Simulation summary

A (11-20) slab of HgZnSSe [P3m1] (8.1 Å thick layer) was studied in DFT (PBEsol), where its ionization potential (IP) equals 5.80 eV.

A (100) slab of PtNiSi2 [Pmn21] (5.3 Å thick layer) was studied in DFT (PBE), where its surface energy per unit area equals 1.54 J/m².

CsKGeF6 [P3m1] was studied in DFT (PBEsol), where its ΔEf equals -2.78 eV per atom.

Pd2GeSi [Pmn21] was studied in DFT (PBE) (remark: doubtful: it includes the strain energy of another functional's geometry), where its ΔEf equals -0.43 eV per atom.

Within HSE06@PBE, InGaSe2 [R3m] (remark: doubtful: the step to a band edge, which was taken from another method's bands, may not hold here) is found to have a calculated band gap Eg of 0.78 eV.

Within GLLB-SC, a (11-20) slab of ZnSiN2 [R3m] (7.7 Å thick layer) is found to have a calculated smallest direct gap of 2.802 eV.

In2AlP2Sb [I-4m2] was studied in DFT (r2SCAN), where its a equals 4.214 Å and its cell length c equals 17.90 Å.

The neutral Vac_Ga defect in GaN (36-site supercell) was studied in DFT-LDA (remark: doubtful: the moment doesn't fit the electron count, so bands are partly filled on this k-mesh), where its M_tot per cell equals 2.859 μ_B and its max. atomic spin moment ms equals 0.234 μ_B.

A 2D sheet of ZrSSe [P3m1] (2L) was studied in MACE-MPA-0+D3(BJ) (machine-learned potential), where its cleaving energy equals 0.44 J/m².

A 2D sheet of GaS [P63mc] (3L) was studied in r2SCAN+D3(BJ), where its EA equals 3.82 eV.

Within rVV10, the Sb_Se defect in InGaSSe [P-6m2] (1 out of 8) (remark: doubtful: the moment doesn't fit the electron count, so bands are partly filled on this k-mesh) is found to have a calculated energy separation between the highest filled and lowest empty states of 0.000 eV.

GeBiSbTe4 [R3m] was studied in rVV10, where its CBM effective mass equals 0.09 m0.

A 2D sheet of 3R-WS2 [R3m] (1-layer-thick film) was studied in HSE06@PBE, where its EA equals 3.53 eV.

The neutral Li_i defect in β-Si3N4 [P63/m] (28-site supercell) was studied in DFT-LDA, where its calculated maximum gap around the Fermi energy equals 4.188 eV and its calculated energy separation between the highest filled and lowest empty states equals 0.000 eV. As measured, undoped Si3N4 (amorphous) has a band gap of 5.0 eV (stoichiometric).

Within hybrid DFT (HSE06), Ge3Sn3N8 [P-6] is found to have a calculated band gap Eg of 1.80 eV.

A (010) slab of PtNiGeSi [Pmc21] (17.6 Å thick layer) was studied in DFT (PBEsol), where its vacuum work function equals 4.77 eV.

A (11-20) slab of CdHgSSe [R3m] (4.3 Å thick layer) was studied in DFT (r2SCAN), where its EA equals 3.97 eV.

BaEu3O4 [Pm-3m] was studied in MACE-MPA-0 (machine-learned potential), where its S-wave velocity of the polycrystalline material equals 2.615 km s⁻¹ and its θD from the mean sound velocity equals 328.4 K.

A (010) slab of Hf2ZrTiO8 [Cmm2] (6.8 Å thick layer) was studied in DFT (PBE), where its ionization potential (IP) equals 7.31 eV.

Within DFT (PBEsol), Ti2InN3 [P-3m1] is found to have a calculated band gap Eg of 0.00 eV.

Au2In3Sb [R3m] (ε_biaxial = +2%, strain plane (0001) in the ordered-cell basis) was studied in DFT (PBEsol), where its a equals 4.727 Å and its cell length c equals 22.59 Å.

A 2D sheet of WSSe (at an in-plane biaxial strain of -1%) was studied in HSE06@PBE (remark: doubtful), where its EA equals 2.95 eV.

Within r2SCAN+D3(BJ)-ATM, Hg substituting for Ga (site 2 of 5) in Ga5Al3N8 [P3m1] (1 in 15) (remark: doubtful) is found to have a ΔE_sub of 5.58 eV.

Within AM05, the (10-10) surface of PtTe2 [P-3m1] (10.5 Å film) is found to have a density of electronic states g(E) within roughly 0.2 eV on either side of the Fermi level of 0.390 states/eV per atom.

Within PBE+D3(BJ), the Bi_Sn defect in zinc blende SnC (1 out of 16) is found to have a M_tot per cell of 0.914 μ_B and a max. atomic spin moment ms of 0.088 μ_B.

Within rVV10, MnNiCl2Br2 [C2/m] is found to have a compression modulus of 26 GPa.

A neutral In vacancy in ScInN2 [Pmmn] (32-atom cell) was studied in DFT (r2SCAN), where its mean outward NN displacement Δr around the defect equals 0.101 Å and its maximum change in position of a host atom equals 0.114 Å.

Ga3Al5As8 [P3m1] was studied in DFT (PBE), where its a equals 4.049 Å and its cell length c equals 26.63 Å.

Within hybrid DFT (HSE06), HfZrSi2S2 [Imma] is found to have a calculated band gap Eg of 0.00 eV.

Within DFT (PBEsol), a (11-20) slab of InGaNAs [P3m1] (3.7 Å thick layer) is found to have an ionization potential (IP) of 5.12 eV.

TeSe8 [P1] was studied in SevenNet-l3i5+D3(BJ) (machine-learned potential) (remark: doubtful: it relaxed to a cell whose proportions differ from the given one's by over 8%), where its ΔEf equals -0.01 eV per atom.

Within PBE0@PBE, a (110) slab of Na2HgO2 [I4/mmm] (7.4 Å thick layer) is found to have an EA of 2.26 eV.